Simulation summary

r²SCAN+rVV10 shifted to the HSE06 gap predicts that CH6N6O (P21/c) has a refractive index at long wavelengths of 1.70, an electronic permittivity of 2.88, a refractive index at 589 nm of 1.72, a birefringence at long wavelengths of 0.275, a birefringence at 589 nm of 0.297 and a Abbe number of 41.
r²SCAN+rVV10 shifted to the HSE06 gap predicts that La2(C4O4)(SO4)2·4H2O (P21/c) has a refractive index at long wavelengths of 1.72, an electronic permittivity of 2.97, a refractive index at 589 nm of 1.76, a birefringence at long wavelengths of 0.105, a birefringence at 589 nm of 0.119 and a Abbe number of 31.
r²SCAN+rVV10 shifted to the HSE06 gap predicts that RbBrCl2 (R-3m) has a refractive index at long wavelengths of 1.93, an electronic permittivity of 3.72, a refractive index at 589 nm of 2.00, a birefringence at long wavelengths of 0.810, a birefringence at 589 nm of 0.950 and an onset of direct absorption at 1 per μm of 3.82 eV.
r²SCAN+rVV10 shifted to the HSE06 gap gives C13H9FN4O4 (P-1) a refractive index at long wavelengths of 2.05, an electronic permittivity of 4.19, a refractive index at 589 nm of 2.40, a birefringence at long wavelengths of 0.981, a birefringence at 589 nm of 1.558 and an onset of direct absorption at 1 per μm of 2.43 eV.
r²SCAN shifted to the HSE06 gap predicts that Cs2Ti2O5 (C2/m) has a refractive index at long wavelengths of 1.88, an electronic permittivity of 3.53, a refractive index at 589 nm of 1.92, a birefringence at long wavelengths of 0.117, a birefringence at 589 nm of 0.123 and a Abbe number of 34.
r²SCAN+rVV10 shifted to the HSE06 gap gives Ir(SH)Se (P3m1) a refractive index at long wavelengths of 2.96, an electronic permittivity of 8.79, a refractive index at 589 nm of 3.30, a birefringence at long wavelengths of 0.447, a birefringence at 589 nm of 0.541 and an onset of direct absorption at 1 per μm of 2.62 eV.
r²SCAN+rVV10 shifted to the HSE06 gap predicts that Ba2InSbSe5 (Cmc21) has a refractive index at long wavelengths of 2.80, an electronic permittivity of 7.81, a refractive index at 589 nm of 3.26, a birefringence at long wavelengths of 0.244, a birefringence at 589 nm of 0.393 and an onset of direct absorption at 1 per μm of 2.21 eV.
r²SCAN+U shifted to the HSE06 gap gives lithium cobalt palladium fluoride (LiCoPdF6) (P42nm) a refractive index at long wavelengths of 1.86, an electronic permittivity of 3.45, a refractive index at 589 nm of 1.96, a birefringence at long wavelengths of 0.061, a birefringence at 589 nm of 0.535 and an onset of direct absorption at 1 per μm of 1.65 eV.
r²SCAN shifted to the HSE06 gap gives Zr4ON3F5 (P21/c) a refractive index at long wavelengths of 2.21, an electronic permittivity of 4.87, a refractive index at 589 nm of 2.28, a birefringence at long wavelengths of 0.262, a birefringence at 589 nm of 0.307 and a Abbe number of 23.
r²SCAN+rVV10 shifted to the HSE06 gap predicts that Ba2CaS2I2 (I4/mmm) has a refractive index at long wavelengths of 2.07, an electronic permittivity of 4.27, a refractive index at 589 nm of 2.14, a birefringence at long wavelengths of 0.014, a birefringence at 589 nm of 0.014 and a Abbe number of 20.
r²SCAN+rVV10 shifted to the HSE06 gap predicts that potassium lanthanum actinium sulfide (K3LaAc2S6) (C2/m) has a refractive index at long wavelengths of 2.09, an electronic permittivity of 4.38, a refractive index at 589 nm of 2.18, a birefringence at long wavelengths of 0.102, a birefringence at 589 nm of 0.124 and a Abbe number of 16.
r²SCAN+U shifted to the HSE06 gap gives rubidium uranium tantalum oxide (Rb2U3TaO12) (C2/m) a refractive index at long wavelengths of 1.96, an electronic permittivity of 3.83, a refractive index at 589 nm of 2.02, a birefringence at long wavelengths of 0.012, a birefringence at 589 nm of 0.011 and a Abbe number of 21.